Within r²SCAN+SOC, a (001)-oriented AgIn4 surface (space group #87) (thickness t = 7.3 Å) (remark: doubtful: the cell's symmetry or starting geometry may have kept it from a lower structure) is found to have a surface energy of 0.31 J/m2.